DFT results

Sc6NiGa3 (#11) by r2SCAN meta-GGA → N(EF) 0.68 per eV per atom
FeNiB (#62) by r2SCAN meta-GGA → N(EF) 0.38 per eV per atom
Na2LiFeN2 (#72) by r2SCAN+rVV10 → N(EF) 0.31 per eV per atom
ScZrV2Sb2 (#107) by r2SCAN meta-GGA → N(EF) 0.42 per eV per atom
ZrNb2N (#129) by r2SCAN meta-GGA → N(EF) 0.52 per eV per atom
Li2RhGe2 (#166) by r2SCAN meta-GGA → N(EF) 0.25 per eV per atom
Hf3Pd2Pt (#11) by r2SCAN meta-GGA → N(EF) 0.62 per eV per atom
Y6Cu5Al (#65) by r2SCAN meta-GGA → N(EF) 0.55 per eV per atom
HfZr2Bi (#82) by r2SCAN meta-GGA → N(EF) 0.55 per eV per atom
La2BC2 (I4/mmm) by r2SCAN meta-GGA → N(EF) 0.28 per eV per atom
MgRhIrGa (#216) by r2SCAN meta-GGA → N(EF) 0.25 per eV per atom
Mg4Ag15Ga (#123) by r2SCAN meta-GGA → N(EF) 0.29 per eV per atom